DFT results

| crystal | theory | log10 k_fwd (s⁻¹ per site, unit coverages) at 200 °C | log10 k_fwd (s⁻¹ per site, unit coverages) at 300 °C | log10 k_fwd (s⁻¹ per site, unit coverages) at 400 °C | log10 of the reverse rate constant in s⁻¹ at 300 °C, per site at unit coverages |
|---|---|---|---|---|---|
| the reaction CH3C(CH)OH* + O* → CH3C(C)OH* + OH* on Ru(0001) | harmonic transition-state theory on RPBE//rev-vdW-DF2 | 3.1 | 5.0 | 6.4 | 4.1 |